Simulation summary

the reaction SiClF2* → SiF2* + Cl* on Mo5Si3(110) was studied in non-spin-polarized r²SCAN+rVV10//rev-vdW-DF2 in VASP (remark: the same calculation in rev-vdW-DF2 missed its lab check; these minima needn't be the lowest), where its activation barrier of the forward step, referenced to the local minimum just before the saddle point equals 0.391 eV and its reverse reaction barrier, Eb,rev, from the minimum reached by downhill relaxation from the TS to the product side equals 0.341 eV.
Within r2SCAN meta-GGA, Mg on Si's site next to Ti on Si's site in β-Si3N4 (P63/m) (in its lowest form at each charge) (remark: not checked against measurements) is found to have a P_min (q = 0), lowest principal value of the elastic dipole tensor Pij (P > 0 for expansion) of 9.6 eV, an intermediate principal elastic dipole component, charge 0 (sign convention: positive = expansive) of 20.2 eV and a maximum eigenvalue of the elastic dipole tensor Pij for q = 0 (positive = expansive) of 34.3 eV.
Within BEEF-vdW on rescaled rev-vdW-DF2 geometries, outward H diffusion at Pt(111) (most weakly bound atom of a 10.6 atoms/nm² H adlayer (5 per cell), the rest remaining adsorbed, from its most stable site at a depth of 2.15–4.3 Å to its most stable subsurface site within 2.15 Å of the surface) (remark: not checked against measurements) is found to have an overall activation energy (no ZPE) of 0.06 eV.
Within ωB97M-V//r²SCAN+rVV10, the etch reaction MgO(s) + 2 iPrOH(g) → Mg(OiPr)2(g) + H2O(g) of bulk MgO crystal (Fm-3m) (remark: only r2SCAN+rVV10 has a lab check's verdict) is found to have an overall reaction energy per atom removed of 3.20 eV.
the cleavage of the Sc–O bond by HCl in water for the Sc(OH)2(H2O)-OSc(OH)2(H2O) cluster model of Sc2O3 (1 M pre-complexed etchant, +3 explicit H2O, new metal-ligand bond forms first) was studied in ωB97M-V/C-PCM//B3LYP-D4 (remark: this method missed its lab check; includes the metal's uptake of water; the metal may hold too few waters; forms with a further bridge, which can be much lower, were left out), where its ΔG(separated reactants → reactant complex) at 25 °C equals -154.5 kJ/mol, its Gibbs free energy change from the separated reactants to the bond-intact intermediate bearing a new non-water ligand on the metal center at 25 °C equals -173.9 kJ/mol, its ΔG(isolated reactants → transition state 2) for cleavage of the Sc–O bond at 25 °C equals -125.8 kJ/mol and its Gibbs energy ΔG of the post-reactive complex relative to the reactants at infinite separation (25 °C) equals -139.2 kJ/mol.
Interstitial N in 3C-SiC (F-43m) (net spin 0 μB at charge +1 and 1 μB at charge 0) was studied in r2SCAN meta-GGA (remark: the spin is unsure; a lower electronic state was found; such barriers missed their lab check, and real ones can be far lower), where its classical e⁻ capture barrier (CCD curve crossing, q_initial = +1) equals 0.18 eV, its electron capture barrier from Marcus theory (initial charge state +1) equals 0.23 eV, its classical thermal barrier for hole capture from the 1D configuration-coordinate model, starting charge state 0 equals 0.11 eV and its Marcus-theory energy barrier to hole capture, initial charge 0 equals 0.06 eV.
The recoil ejection of F from the surface of fluorinated monoclinic ZrO2(-111), with 18.0 F per nm² (kick 25° from the outward normal at a random open azimuth to the F atom, which has 1 F-Zr bond to the surface and is outermost, 1.33 nm² cell at 0 K, one trajectory after a recoil of 8.559 eV) was studied in r²SCAN molecular dynamics, where its instantaneous restoring force experienced by F at time 6.96 fs equals 3.98 eV/Å, its instantaneous restoring force experienced by F at time 13.69 fs equals 3.28 eV/Å, its instantaneous restoring force experienced by F at time 22.81 fs equals 2.18 eV/Å, its instantaneous restoring force experienced by F at time 34.98 fs equals 1.01 eV/Å and its instantaneous restoring force experienced by F at time 48.66 fs equals 0.41 eV/Å.
GaSb (F-43m) with Cd on 6.25% of the Ga sites (1.1×10²¹ cm⁻³) (periodic array of neutral dopants, at the undoped r2SCAN+rVV10 lattice, no spin-orbit coupling) was studied in HSE06 on r²SCAN geometries (remark: not checked against measurements), where its band velocity at EF normalised to the undoped value after correction for band folding by the dopant array equals 0.99, its Bloch spectral weight of the unfolded band at the Fermi level EF equals 85 %, its Cd-derived fraction of the band at the Fermi level EF equals 3.4 % and its Fermi-surface band character from the original atom on the dopant site, before substitution equals 1.5 %.
Within RPBE on r²SCAN geometries, a Sc substitutional on Si (Sc_Si) in orthorhombic titanium disilicide (#63) (most stable of the symmetry-inequivalent sites) (remark: not checked against measurements) is found to have a defect formation energy of dissolved Sc, chemical potentials fixed by bulk Sc and bulk Si of 0.66 eV.
Within PBEsol on HSE06 geometries, a Ni substitutional on Si (Ni_Si) in zinc-blende SiGe (an ordered alloy, charge -2, spin 1, about C3v symmetry, nucleus: Si with 4 Ge at 2.37 to 2.41 Å, 3.84 Å from the atom with the most spin, mean of 3 alike) (remark: not a gapped ground state in this method; the isotropic part lacks core polarization) is found to have an isotropic HFCC of ²⁹Si of -9.57 MHz and an axial component b of the ²⁹Si hyperfine tensor (A∥ = a + 2b) of -1.67 MHz.
Within r²SCAN+rVV10, formerly bare GaN(10-10) after exchanging 4.1 N per nm² for Br at 3 Br per N (periodic surface cell, 0.99 nm² in area) (remark: a rebuilt layer, which a real surface needn't reach; from a provisional projection) is found to have an average Br–Ga ICOHP of added Br bonded to 1 Ga of -6.50 eV and a mean ICOBI per Br–Ga bond, added Br with 1 Ga neighbours of 0.95.
Within r²SCAN+rVV10, the reaction Y* + 3 HCl(g) + 2 NH3(g) → Y vacancy holding 3 H + YCl3(NH3)2(g) at a top Y atom (originally bonded to 5 O) on (111)-oriented bixbyite Y2O3 with a clean surface (periodic surface cell, 1.94 nm² in area) (remark: not checked against measurements) is found to have an overall reaction energy per atom removed of -2.97 eV.
a near-interface H interstitial at HfO2 on GaN(0001) (4.6 Å into amorphous HfO2 from interface 2, N face (000-1) of GaN against HfO2, bonded to 1 O at charge +1 and to 3 Hf at charge -1) was studied in TASK (remark: one site in one model; a metastable level in HSE06; the H stays a proton, with its electrons on the stack's own atoms; not converged with the cell's size; the same calculation in HSE06 missed its lab check), where its E(0/-1) − EV, with EV of GaN equals 1.21 eV.
A Zn atom (bonded to 4 O; 3.00 Å from the defect) at interstitial H (charge -1; as a hydroxyl; nearest metals In at 2.4 Å, In at 2.5 Å, Zn at 2.6 Å, In at 2.7 Å and In at 2.8 Å) in amorphous oxide of In and Zn in the atomic ratio 2:1 was studied in r2SCAN meta-GGA (remark: such values missed their lab check; a learned potential made the glass; it may ionize in a larger cell; metals trap two of the electrons, and in HSE06 such forms are almost never as stable as charge +1; includes a lasting rearrangement of the glass; the sign means little, as η is near 1), where its zinc-67 quadrupolar coupling C_Q equals 21.2 MHz and its quadrupolar asymmetry equals 0.91.
Within RPBE on rescaled r²SCAN geometries, Ar migration by the interstitial mechanism in WC (P-6m2) (at rest Ar takes a site of C and pushes that atom out) (remark: not checked against measurements; the small cell strains the interstitial, raising its energy; the small cell strains the saddle, raising its energy) is found to have a classical energy barrier to three-dimensional migration (no ZPE) of 2.77 eV and a ZPE-corrected 3D migration barrier (ZPE from r2SCAN) of 2.76 eV.
Within HSE06 on r²SCAN+rVV10 geometries, tetragonal (P42/nmc) Hf0.5Zr0.5O2 with Lu on 6.25% of the cation sites and compensating vacancies on 1.56% of the O sites (clamped to the polar phase's (001) plane at -2% biaxial strain, in its own lowest orientation, one quasi-random Hf15Zr15Lu2O63 cell) (remark: the same calculation in r2SCAN+rVV10 missed its lab check) is found to have a total energy difference with respect to the Pca2_1 ferroelectric film of 14.4 meV per formula unit.